At the ωB97X-D3(BJ) level, gaseous MoF4Cl2⁻ (doublet, anion of: dichlorotetrafluoromolybdenum) shows a largest F-Mo-F angle of 180 degrees. According to ωB97X-D3(BJ), gaseous MoF4Cl⁻ (triplet, anion of: chlorotetrafluoromolybdenum) has a largest F-Mo-F angle of 120 degrees. According to ωB97X-D3(BJ), gaseous MoMeF4 (name: tetrafluoro(methyl)molybdenum) has a largest F-Mo-F angle of 179 degrees. According to ωB97X-D3(BJ), gaseous Mo(iPr)F5 (name: pentafluoro(isopropyl)molybdenum) has a largest F-Mo-F angle of 149 degrees.